phosphorus-doped ZnTe with a dopant concentration of 10^16.75 cm⁻³, grown at 700 °C and anion share 0.4 | HSE (33% exact exchange) defect energies in mass action (remark: in holes, at the solubility limit) | doping limit in cm⁻³ (log10): 18.64
Ge grown at 650 °C and doped with Ga to 10^20.2 cm⁻³ | HSE (25% exact exchange in Si, 33% in Ge) defect energies with mass action (remark: in holes, at the solubility limit) | doping limit in cm⁻³ (log10): 20.51
WS2, doped with 10^20.52 cm⁻³ Nb, grown at 1100 °C with anion share 0.78 | r2SCAN (remark: in holes, at the solubility limit) | doping limit in cm⁻³ (log10): 20.86